Simulation summary

According to SevenNet-l3i5 (machine-learned potential), FeCoPdNi (P2/m, no. 10) has a lowest zone-center optical phonon frequency (negative if imaginary) of -64.89 1/cm. According to r2SCAN, MgCu2-type ScNi₂ (at p = 10 GPa) has a lowest zone-center optical phonon frequency (negative if imaginary) of 124.2 1/cm. At the PBEsol level, Ba2CdO3 (I4/mmm) shows a lowest zone-center optical phonon frequency (negative if imaginary) of -142.7 1/cm, an average ε_∞ of 4.955, a n_∞ (orientational average) of 2.226 and a birefringence Δn (n_e − n_o) of 0.106. At the PET-OMat-S (machine-learned potential) level, Sr₂Co₃Sb₄ (P4̄m2, no. 115) shows a lowest zone-center optical phonon frequency (negative if imaginary) of 49.36 1/cm. According to EAM (force field), FeCu₂Au (R3̄m, no. 166) has a lowest zone-center optical phonon frequency (negative if imaginary) of 52.23 1/cm. At the MACE-MPA-0 (machine-learned potential) level, ThCu₂As₂ (P3̄m1, no. 164) shows a lowest zone-center optical phonon frequency (negative if imaginary) of 66.92 1/cm. At the PET-OMat-S (machine-learned potential) level, HfPd6Ge6 (P6/mmm) shows a lowest zone-center optical phonon frequency (negative if imaginary) of -84.68 1/cm. According to PET-OMat-S (machine-learned potential), RbIn2TiCl6 (R3) has a lowest zone-center optical phonon frequency (negative if imaginary) of 25.76 1/cm. At the PET-OMat-S (machine-learned potential) level, YFe (P6₃/mmc, no. 194) shows a lowest zone-center optical phonon frequency (negative if imaginary) of 52.91 1/cm. According to PBEsol, MnPt6Ni (P4/mmm) has a lowest zone-center optical phonon frequency (negative if imaginary) of 81.79 1/cm. At the PBEsol level, KYZnCl₆ (P312, no. 149) shows a lowest zone-center optical phonon frequency (negative if imaginary) of 46.24 1/cm, an average ε_∞ of 2.871, a n_∞ (orientational average) of 1.694 and a birefringence Δn (n_e − n_o) of -0.123. At the rVV10 level, C₁₃H₁₆Ru (P1̄, no. 2) (at p = 6 GPa) shows a lowest zone-center optical phonon frequency (negative if imaginary) of 65.03 1/cm.